Si (Fd-3m), ordered alloy with B substituting for 1 of 16 Si atoms, neutral Si15B supercell, space group F-43m, (111)[11-2] shear, all other stress components relaxed
functional: GGA-PBEsol
true shear stress τ at γ = 21%: 6.63 GPa
true shear stress τ at γ = 22.8%: 6.66 GPa
true shear stress τ at γ = 23.6%: 6.67 GPa
true shear stress τ at γ = 24.5%: 6.68 GPa
true shear stress τ at γ = 28%: 6.91 GPa
true shear stress τ at γ = 31.5%: 6.86 GPa